Calculated properties

[HISS] an O vacancy with added 2 H near the interface of HfO2 on Ge(001), 0.4 Å into the amorphous HfO2 from interface 1, the upper (001) face of Ge against HfO2 (remark: one site in one model; a nearby site is lower; a lower state of another sort isn't counted; includes a wider rearrangement of the stack; a lower structure may be missing; a broken-symmetry spin state; the passivant doesn't stay bonded at the defect; not checked against measurements): binding energy (positive if bound) relative to 2 free H atoms (charge +2 before and after) = 7.32 eV
[r2SCAN meta-GGA] missing oxygen atom with 2 added hydrogen atoms near the GaN(0001)/Al2O3 interface, Al2O3/GaN interface #1 (Ga-polar, (0001)), 2.7 Å on the amorphous Al2O3 side (remark: one site in one model; a nearby site is lower; a lower state of another sort isn't counted; not checked against measurements): binding energy (positive if bound) relative to 2 free H atoms (charge 0 before and after) = 5.73 eV
[r2SCAN meta-GGA] an In vacancy with added 2 H near the interface of amorphous HfO2 on amorphous In2O3, 3.0 Å into the amorphous In2O3 from interface 1 (remark: one site in one model; includes a wider rearrangement of the stack; not checked against measurements): binding energy (positive if bound) relative to 2 free H atoms (charge +3 before and after) = 9.28 eV, binding energy (positive if bound) relative to 2 free H atoms (charge +1 before and after) = 9.33 eV, binding energy (positive if bound) relative to 2 free H atoms (charge 0 before and after) = 8.42 eV, binding energy (positive if bound) relative to 2 free H atoms (charge -1 before and after) = 8.52 eV, binding energy (positive if bound) relative to 2 free H atoms (Fermi level at the VBM of amorphous In2O3) = 9.36 eV, binding energy (positive if bound) relative to 2 free H atoms (Fermi level at mid-gap of amorphous In2O3) = 9.33 eV
[HISS] an As vacancy with added 2 H near the interface of Al2O3 on Ga-terminated GaAs(001), 1.7 Å into the GaAs from interface 1, the upper cation-terminated (001) face of GaAs against Al2O3 (remark: one site in one model; includes a wider rearrangement of the stack; not checked against measurements): binding energy (positive if bound) relative to 2 free H atoms (charge -1 before and after) = 6.55 eV
[HSE06+D3(BJ)] O vacancy with added 2 H near the interface of amorphous Al2O3 on SnO(001), 2.7 angstroms inside the SnO from interface 1 (remark: one site in one model; includes a wider rearrangement of the stack; a lower state of another sort isn't counted; the passivant doesn't stay bonded at the defect; not checked against measurements): binding energy (positive if bound) relative to 2 free H atoms (charge +2 before and after) = 4.28 eV, binding energy (positive if bound) relative to 2 free H atoms (Fermi level at the VBM of SnO) = 4.56 eV, binding energy (positive if bound) relative to 2 free H atoms (Fermi level at mid-gap of SnO) = 4.44 eV, binding energy (positive if bound) relative to 2 free H atoms (Fermi level at the CBM of SnO) = 4.32 eV
[HISS] O-deficient site (V_O) with 2 H added, close to the a-La2O3/a-SiO2 interface, 0.5 Å into the a-La2O3 from interface 1 (remark: one site in one model; its depth differs with its charge; not checked against measurements): binding energy (positive if bound) relative to 2 free H atoms (charge 0 before and after) = 5.20 eV, binding energy (positive if bound) relative to 2 free H atoms (Fermi level at the CBM of amorphous La2O3) = 5.20 eV
[HISS] V_O with 2 added H near the m-HfO2(001)/a-SiO2 interface, 2.0 Å into the a-SiO2 from interface 1 (remark: one site in one model; not checked against measurements): binding energy (positive if bound) relative to 2 free H atoms (charge +2 before and after) = 4.79 eV, binding energy (positive if bound) relative to 2 free H atoms (Fermi level at mid-gap of monoclinic HfO2) = 4.79 eV